formula  space group  method  lowest optical phonon at the zone centre (negative if imaginary) [cm⁻¹]
CuCo3Ni2  Amm2  PET-OMat-S (machine-learned potential)  102.5